[r2SCAN+SOC] Sc₅Sb₄Se in I4/m: density of states N(E) averaged over approximately EF ± 0.4 eV = 0.326 states/eV per atom